Calculated properties

Q: What does r2SCAN meta-GGA give for a neutral nitrogen interstitial in IrAg₂Zn₅ (C2/m) (32-atom cell)?
A: The density of electronic states g(E) within roughly 0.4 eV on either side of the Fermi level is 0.263 states/eV per atom.

Q: What does r2SCAN meta-GGA give for Cd substituting for Al (next to 6 Al, 3 Co, 2 Rh and 3 Ru) in RuRhCoAl3 (P3m1) (1 in 18)?
A: The density of electronic states g(E) within roughly 0.4 eV on either side of the Fermi level is 0.295 states/eV per atom.

Task: estimate the r²SCAN-L result for Mo₃ReS₇Te (Pm).
Answer: density of electronic states g(E) within roughly 0.4 eV on either side of the Fermi level 0.267 states/eV per atom, spin polarization around the Fermi energy 9.51 % and maximum atom-resolved spin moment 0.317 μ_B

Q: What does GGA-PBEsol give for nitrogen substituting for oxygen (next to 4 Ga) in MgGa₅O₈ (F-43m) (12.5% N)?
A: The density of electronic states g(E) within roughly 0.4 eV on either side of the Fermi level is 0.000 states/eV per atom.

Task: estimate the r2SCAN meta-GGA result for Pt₆Ni₅P (Immm).
Answer: density of electronic states g(E) within roughly 0.4 eV on either side of the Fermi level 0.948 states/eV per atom, spin polarization around the Fermi energy -61.78 % and maximum atom-resolved spin moment 0.937 μ_B

Q: What does GGA-PBEsol give for Fe6PtNi5 (Cmmm)?
A: The density of electronic states g(E) within roughly 0.4 eV on either side of the Fermi level is 0.851 states/eV per atom, the spin polarization around the Fermi energy is -23.20 % and the maximum atom-resolved spin moment is 2.670 μ_B.

Q: What does optPBE-vdW give for Li₂RuSnO₆ (Pnn2)?
A: The density of electronic states g(E) within roughly 0.4 eV on either side of the Fermi level is 0.346 states/eV per atom, the spin polarization around the Fermi energy is 48.48 % and the maximum atom-resolved spin moment is 1.238 μ_B.

Q: What does r2SCAN meta-GGA give for beryllium substituting for silicon in Hf₃Si₂ (P4/mbm) (1 in 12)?
A: The density of electronic states g(E) within roughly 0.4 eV on either side of the Fermi level is 0.642 states/eV per atom.

Task: estimate the HSE06 hybrid DFT result for Co₂Pt₂Ni₃ (C2/m) (remark: doubtful: the run may have ended in a false, metastable or unconverged electronic or spin state).
Answer: density of electronic states g(E) within roughly 0.4 eV on either side of the Fermi level 0.355 states/eV per atom, spin polarization around the Fermi energy -30.46 % and maximum atom-resolved spin moment 2.095 μ_B

Task: estimate the GGA-PBEsol result for Sb substituting for As in HfTiAsP (P-3m1) (1 in 8).
Answer: density of electronic states g(E) within roughly 0.4 eV on either side of the Fermi level 0.326 states/eV per atom

Task: estimate the optPBE-vdW result for Y4GeBi2Te (P2/m).
Answer: density of electronic states g(E) within roughly 0.4 eV on either side of the Fermi level 0.226 states/eV per atom

Task: estimate the HSE06+D3(BJ) result for bismuth substituting for molybdenum (next to 6 S) in NbMo₃S₇Se (Pm) (1 in 6).
Answer: density of electronic states g(E) within roughly 0.4 eV on either side of the Fermi level 0.125 states/eV per atom

Task: estimate the GGA-PBEsol result for a neutral missing nickel atom in Fe₂NiZnN (P4/mmm) (30-atom cell).
Answer: density of electronic states g(E) within roughly 0.4 eV on either side of the Fermi level 0.854 states/eV per atom, spin polarization around the Fermi energy -27.44 %, total magnetic moment per cell 21.03 μ_B and maximum atom-resolved spin moment 1.718 μ_B

Task: estimate the BEEF-vdW result for A15 Ta₃Au (Pm-3n).
Answer: density of electronic states g(E) within roughly 0.4 eV on either side of the Fermi level 1.140 states/eV per atom

Task: estimate the SG4 result for a neutral hydrogen interstitial in Ti₃Nb₂ (I4/mmm) (25-atom cell).
Answer: density of electronic states g(E) within roughly 0.4 eV on either side of the Fermi level 1.442 states/eV per atom

Task: estimate the r²SCAN+SOC result for RuIrCuAl (P4mm).
Answer: density of electronic states g(E) within roughly 0.4 eV on either side of the Fermi level 0.700 states/eV per atom